hybrid DFT (HSE06) gives hexagonal ScV2B6 (No. 191) a calculated electronic band gap of 0.0 eV.
DFT (PBEsol) predicts that orthorhombic TiRuAl (No. 38) (+3% uniaxial strain along [001], other dimensions held) has an electronic density of states near the Fermi level (within about 0.4 eV) of 0.989 states/eV per atom, a strain energy per atom of 9.819 meV per atom and a uniaxial stress (tension positive) of 7.196 GPa.
hybrid DFT (HSE06) predicts that trigonal Cd4Sn2STe5 (No. 156) has an electronic density of states near the Fermi level (within about 0.4 eV) of 0.107 states/eV per atom.
HISS gives tetragonal InCrFCl2 (No. 123) (spins up-up-down) (remark: doubtful) a calculated electronic band gap of 2.0 eV.
PET-MAD-S 1.6 (machine-learned potential) predicts that monoclinic In2AlN2As (No. 8) has a Debye temperature from elastic constants of 375.9 K.
PET-OMat-S (machine-learned potential) predicts that tetragonal MnFe3Pd (No. 107) (remark: without LO-TO splitting) has an ω_max(Γ) of 263 cm-1.
DFT (PBEsol) gives Ca4Hf3O10 (I4/mmm) (on the lattice of Sr4Hf3O10) a hole effective mass (harmonic mean over directions) of 1.363 m_e.
DFT (r2SCAN) predicts that BiTaO4 (Pnna) (remark: doubtful: it includes the strain energy of another functional's geometry) has a formation energy of -2.5 eV/atom.
DFT (r2SCAN) gives cubic Rb2RuI6 (No. 225) a formation energy of -1.0 eV/atom.
PET-OMAD-S (machine-learned potential) gives orthorhombic Ti3Ru4Ge4 (No. 71) (remark: without LO-TO splitting) an ω_max(Γ) of 336 cm-1.
DFT (r2SCAN) gives Zr4N3 (R3m) (+1.6% biaxial strain in the (0001) plane, other dimensions held) a mean nearest-neighbour distance of 2.292 Å, a minimum distance from Zr to its nearest neighbors of 2.252 Å and a longest Zr–neighbour distance in the first coordination sphere of 2.366 Å.
hybrid DFT (HSE06) predicts that trigonal CaK2Se2 (No. 164) (+1.6% biaxial strain in the (10-10) plane) has an atomic volume of 32 Å³/atom.